At the r2SCAN level, Al substituting for Zn (site 4 of 5) in Sr2PtZn7 in C222 (1 in 21) shows a unit cell dimension a of 6.000 Å, a lattice constant b of 6.128 Å, a unit cell dimension c of 10.80 Å, an average bond length at the dopant site (5 nearest neighbors) of 2.615 Å and a relative change in volume per atom of 0.544 %.

According to B1WC, GaIn6YN8 in P-42m, No. 111 has a calculated largest spacing between adjacent energy levels near the Fermi level of 1.347 eV and a calculated E_gap (HOMO-LUMO) of 1.347 eV.

At the vdW-DF-C09 level, Hf2CN4 in P-3m1, No. 164 shows a formation energy per atom of -1.43 eV/atom.

At the HSE06 level, Hf4Zr2MnZn5 in Cm shows an electronic density of states near the Fermi level (within about 0.4 eV) of 0.355 states/eV per atom.

According to MS-PBEl, HgIn4Te3 in P2/c, No. 13 has an electronic density of states near the Fermi level (within about 0.4 eV) of 0.373 states/eV per atom.

At the HSE06 level, a neutral copper monovacancy (site 2 of 6) in ZnCu8Mg3 in Cm, No. 8 (36-atom cell) shows an electronic density of states near the Fermi level (within about 0.4 eV) of 0.270 states/eV per atom.

At the r2SCAN+D3(BJ) level, KTiS2 in R3m shows a mean atomic volume of 20.1 Å³ per atom.

According to HSE06, a neutral silver antisite on the platinum site in Ag2PtBa4 in P-1, No. 2 (35-atom cell, from the pure elements) (remark: doubtful: it includes the strain energy of another functional's geometry) has a ΔE_f of 1.75 eV.

At the PBEsol level, the (10-10) Y3CBi surface in P6_3/mmc, No. 194 (17.5 Å film) shows a workfunction of 3.51 eV.

According to PBEsol, Cr4V5 in I4/mmm, No. 139 has a bulk modulus B of 232 GPa.

At the HSE06 level, wurtsalt ZrZnN2 shows a mean atomic volume of 12.2 Å³ per atom.

According to PBEsol, platinum at the iridium position in rutile-type iridium oxide (1 in 8) has an electronic density of states near the Fermi level (within about 0.4 eV) of 0.461 states/eV per atom.

According to r2SCAN, the (11-20) surface of Co3Zn in R-3m (7.5 Å film) has a specific surface energy of 2.13 J m-2.

At the r2SCAN+SOC level, indium at the tin position in Sn3Nb2Zr3 in P6_3/mcm, No. 193 (1 in 12) shows a substitutional energy of 0.49 eV.

At the WC level, AlPtPd2 in P4/mmm, No. 123 shows a mean atomic volume of 14.5 Å³ per atom.

At the HSE06 level, the (110) AgAuYMg surface in F-43m, No. 216 (7.3 Å film) (remark: doubtful: it includes the strain energy of another functional's geometry) shows a specific surface energy of 0.96 J m-2.